crystal & space group & measured & method & formation enthalpy [eV atom⁻¹] \\
\hline
hexagonal Pt-Pb-Bi compound Pt$_3$PbBi$_4$ & P6$_3$/mmc & - & DFT-r2SCAN & -0.21 \\
orthorhombic Ti$_6$O$_{11}$ (titanium oxide) & Imm2 & Ti6O11 (P-1): formation enthalpy -5248.1 kJ/mol, or -3.1996 eV/atom (298 K) & r2SCAN+U & -3.18 \\
orthorhombic VReB$_2$ (vanadium rhenium boride) & Amm2 & - & DFT-PBE & -0.57 \\
tetragonal Sc-Mg-Au compound ScMg$_5$Au$_4$ & P4/m & - & DFT-r2SCAN & -0.57 \\
tetragonal Li$_2$BaPbF$_6$ (lithium barium lead fluoride) & I4mm & - & DFT-PBEsol & -3.04 \\
orthorhombic BaGdAuSe$_3$ (barium gadolinium gold selenide) & Cmcm & - & r2SCAN+rVV10 & -1.74 \\
cubic Cr$_2$O$_3$ (chromium oxide) & Pn$\bar{3}$m & Cr2O3 (R-3c): formation enthalpy -1140 kJ/mol & r2SCAN+U & -1.92 \\
triclinic KPdAlCl$_6$ (potassium palladium aluminum chloride) & P$\bar{1}$ & - & r2SCAN+rVV10 & -1.57 \\
triclinic La$_5$Cr$_3$Tc$_3$O$_{18}$ (lanthanum chromium technetium oxide) & P1 & - & DFT-r2SCAN & -2.82 \\
hexagonal Li-Ir compound LiIr & P$\bar{6}$m2 & - & DFT-PBE & -0.24 \\
monoclinic LiFe$_3$O$_5$ (lithium iron oxide) & P2$_1$ & - & DFT-r2SCAN & -1.69 \\
tetragonal BaAu$_2$Si$_2$ (barium gold silicide) & I4/mmm & - & DFT-r2SCAN & -0.43 \\